Task: estimate the SCAN+rVV10 result for CdZn2Se2Te (No. 156) (remark: doubtful: it includes the strain energy of another functional's geometry).
Answer: ΔEf -0.60 eV/atom

Q: What does PET-OMat-S (machine-learned potential) give for PbCd3Se2Te2 (Amm2)?
A: The ΔEf is -0.47 eV/atom.

Q: What does TM give for Co3RhCu4Al8 (No. 44) (remark: doubtful: it includes the strain energy of another functional's geometry)?
A: The ΔEf is -0.46 eV/atom.

Task: estimate the r2SCAN meta-GGA result for Ti6BSb2 (No. 189).
Answer: ΔEf -0.60 eV/atom

Q: What does DFT (PBEsol) give for U2Ni2In (No. 127)?
A: The ΔEf is 0.04 eV/atom.

Task: estimate the r2SCAN meta-GGA result for GaAl3P2Sb2 (Cm).
Answer: ΔEf -0.42 eV/atom

Task: estimate the r2SCAN meta-GGA result for LaNbSi3 (No. 194).
Answer: ΔEf -0.68 eV/atom

Q: What does DFT (PBEsol) give for La3Rh2In3 (P-62m)?
A: The ΔEf is -0.62 eV/atom.

Q: What does PET-OMat-S (machine-learned potential) give for Co2AgCu (No. 160)?
A: The ΔEf is 0.21 eV/atom.

Task: estimate the BEEF-vdW result for CoPdSi (No. 129) (remark: doubtful: it includes the strain energy of another functional's geometry).
Answer: ΔEf -0.49 eV/atom

Task: estimate the PET-OMat-S (machine-learned potential) result for Ta2Mo3 (No. 166).
Answer: ΔEf -0.16 eV/atom

Task: estimate the DFT (PBEsol) result for Pt2CoRu5Al8 (I4/mmm).
Answer: ΔEf -0.77 eV/atom

Q: What does DFT (PBEsol) give for In3GaSb4 (No. 221)?
A: The ΔEf is 0.03 eV/atom.

Task: estimate the vdW-DF3-opt1 result for Sb6S3Se2Te4 (Cm) (remark: doubtful: it includes the strain energy of another functional's geometry).
Answer: ΔEf -0.21 eV/atom

Task: estimate the AM05 result for Mg2ZnHgTe4 (No. 6).
Answer: ΔEf -0.51 eV/atom

Task: estimate the r2SCAN meta-GGA result for NaFeP (No. 129) (remark: doubtful: it includes the strain energy of another functional's geometry).
Answer: ΔEf -0.40 eV/atom